Task: estimate the B3LYP-D4/C-PCM with 12 explicit outer waters result for the monocation [V(C₂H₆O₇P₂)(H₂O)₄]⁺ in water solution (octahedral, triplet, ligand bound by 2 phosphoryl O, protonated at alcohol O and phosphoryl O ×2; ligand, in any protonation state: 1-hydroxyethane-1,1-diphosphonate).
Answer: average distance from vanadium to the bound phosphoryl oxygen 1.984 Å, ⟨r(V–OH2)⟩ 2.039 Å, total number of HBs donated to the outer solvating waters 7 and number of solute–outer water hydrogen bonds with the solute as acceptor 5